Simulation summary

When intermetallic La2Rh3Sn5 (Ibam, #72) is calculated with r²SCAN, the mean-field critical temperature is 102 K, the Curie–Weiss θ is 101 K and the magnon bandwidth W is 283 meV.